Simulation summary

Compound  System  Method  Remark  Result
slab model of the monoclinic Hf0.5Zr0.5O2 (001) surface (P21/c, free-standing, 6 cation layers)  Hf and Zr in alternate planes, 2×1 cell, bare, doped with 2 Gd for Hf and 1 O vacancy per 53 Å² cell, dopants in the middle layers  PBEsol on r2SCAN+rVV10 geometries  not checked against measurements  E_sol (from bixbyite Gd2O3, releasing m-HfO2) 0.492 eV per Gd
a free-standing (101) film of 6 cation layers cut from anatase (I41/amd) TiO2  2×1 cell, bare, doped with 2 Gd for Ti and 1 O vacancy per 39 Å² cell, dopants in the outermost cation layer  PBEsol on r2SCAN+rVV10 geometries  not checked against measurements  solution energy (taking up bixbyite Gd2O3 and giving off rutile TiO2) 0.678 eV per Gd; doping-induced shift of the dopant-side vacuum level relative to the far-side vacuum level -1.30 eV
slab model of the monoclinic HfO2 (-111) surface (P21/c, free-standing, 6 cation layers)  with 2 H2O taken up on each face, doped with 2 Gd for Hf and 1 O vacancy per 44 Å² cell, dopants in the middle layers  PBEsol on r2SCAN+rVV10 geometries  not checked against measurements  E_sol (from bixbyite Gd2O3, releasing m-HfO2) 0.752 eV per Gd